First-principles data

## orthorhombic Pd<sub>3</sub>Bi (100) [Pmma], t<sub>film</sub> = 11.7 Å
HSE12 results
electron work function: 4.5 eV

## trigonal LaVN<sub>2</sub> (10-10) [P3<sub>1</sub>21], t<sub>film</sub> = 6.4 Å
PBEsol results
electron work function: 3.4 eV

## orthorhombic GdSi (010) [Pnma], t<sub>film</sub> = 5.8 Å
HISS results
electron work function: 3.4 eV

## rhombohedral Ba<sub>4</sub>Au<sub>3</sub> (0001) [R-3m], t<sub>film</sub> = 9.1 Å
SCAN+rVV10 results
electron work function: 2.3 eV